Within HSE06 ΔSCF on r²SCAN+rVV10 geometries, a surface In atom (bonded to 5 O, and to Cl of the adsorbate; 1.0 Å below the adsorbate-free surface's top heavy atom; one of 2 alike) beside reacted TaCl5 (split into Cl4Ta (on In and O) and Cl (on In)) on bare (111) surface of cubic bixbyite In₂O₃ (coverage 0.56 per nm²) (remark: its lab check passed, but had no case like this; its calibration, in a metal, may not carry over; other products may be lower) is found to have an In 3d5/2 core ionization energy (relative to the vacuum level of the surface with no adsorbate, calibrated using one experimental peak) of 449.48 eV.